Formula	Symmetry	Method	Density of states within about 0.4 eV of the Fermi energy [states/eV per atom]
Ca2IrNi4Sb3	C222	SCAN+rVV10	0.801
tetragonal Ba2CaAu	P4/mmm, #123	DFT-HSE06	0.877